Calculated properties

HSEsol predicts that a sheet of CrCl3 has an EA of 4.4 eV.

LDA predicts that a two-dimensional (2D) nanosheet of ordered BiSbSe0.5Te2.5 (Pm, #6) (thickness of 2 layers) (remark: doubtful) has an EA of 4.9 eV.

r2SCAN gives a (11-20)-oriented surface of Al2NP (R3m, #160) (thickness t = 10.3 Å) an EA of 3.9 eV.

HSE06@PBE predicts that a (0 1 0)-oriented surface of PbZnS2 (Cm, #8) (thickness t = 7.5 Å) (remark: doubtful: the cells may differ in a second way, such as a distortion that only some of them made, so their differences needn't come from the stated change) has an EA of 3.0 eV.

r2SCAN predicts that a sheet of MgSn2Ge3O6 (remark: doubtful) has an EA of 2.6 eV.

PBE predicts that a (111) surface slab of Li2Te (≈11-Å-thick layer) has an EA of 1.7 eV.

SCAN predicts that the (11-20) surface of In2AlSb3 (P3m1) (9.1 Å film) has an EA of 3.9 eV.

PBEsol gives a (11-20)-oriented surface of Cd2ZnS2Se (P3m1, #156) (thickness t = 8.3 Å) an EA of 4.3 eV.

PBEsol predicts that a (0 0 1)-oriented surface of GeTe (Pnma, #62) (thickness t = 8.5 Å) has an EA of 4.1 eV. Experiment gives GeTe (R3m) an electron affinity of 4.2 eV (2e+20 carriers per cm³, from Al-Al2O3-GeTe junction, tunnelling).

PBE predicts that a (0 1 0)-oriented surface of baddeleyite-type HfO2 (thickness t = 5.2 Å) has an EA of 2.0 eV. In the lab, HfO2 (phase not stated) shows an electron affinity of 2.5 eV.

HSEsol gives a (1 1 1)-oriented surface of vacancy-ordered double perovskite Rb2PdCl6 (thickness t = 11.4 Å) an EA of 5.2 eV.

r2SCAN gives a two-dimensional (2D) nanosheet of SnTe (R-3m, #166) (thickness of 2 layers) an EA of 4.0 eV. Experiment gives SnTe (cubic, Fm-3m) an electron affinity of 4.5 eV (298 K).

PBEsol gives the (10-10) surface of wurtzite AlSb (P63mc) (15.1 Å film) an EA of 3.9 eV. In the lab, AlSb (zincblende, F-43m) shows an electron affinity of 3.6 eV (300 K).

LDA predicts that a (11-20)-oriented surface of ordered Cd0.4Zn0.6S0.8Se0.2 (R3m, #160) (thickness t = 4.0 Å) has an EA of 3.7 eV.

HSE06 predicts that a (0 1 0)-oriented surface of In2AlP2Sb (Imm2, #44) (thickness t = 4.3 Å) has an EA of 3.2 eV.

PBE gives a neutral S vacancy in a sheet of WMo2S6 (36-atom cell) an EA of 4.6 eV.